Formula	Space group	Method	Shear modulus (Hill average) [GPa]	Young's modulus (Hill average) [GPa]	Elastic constant C11 [GPa]	Elastic constant C12 [GPa]	Elastic constant C13 [GPa]	Elastic constant C33 [GPa]
NbTaN	P4/nmm, No. 129	PET-OMat-S (machine-learned potential)	81.57	220.5	372.2	196.7	201.9	300.8
VSc2N3	P-3m1, No. 164	PET-OMat-S (machine-learned potential)	166.1	396.7	426.9	109.6	103.9	456.2